First-principles data

freestanding ZrO2 membrane with (001) faces and 6 cation layers, derived from the polar oIII polymorph (Pca2_1), bulk P ∥ c, 1 HCl/face taken up in a 27 Å² cell, P+ and P− faces as cut by r²SCAN+rVV10 (remark: not checked against measurements; the film left that phase as it relaxed, and what it became depends on the search) → excess stress per surface in the direction of the 5.06 Å cell edge (positive values tensile) -1.31 N/m, half the slab's total excess 2D stress perpendicular to the 5.06 Å lattice vector (tensile positive) -0.63 N/m, absolute in-plane excess shear stress per surface parallel to the 5.06 Å cell edge 1.31 N/m